Calculated properties

Calculations on ZrVCl₆ (P3̄1m) with r2SCAN+D4 yield a volume of 26.4 Å³/atom.

Calculations on MnAlB₄ (P6/mmm) with DFT (r2SCAN) yield a formation energy of -0.18 eV/atom.